Calculations on neutral antisite vanadium on the tungsten sublattice in VWGe2Si2 (space group Amm2) (36-atom supercell, elemental reference states) with r²SCAN yield a defect formation energy of -0.39 eV.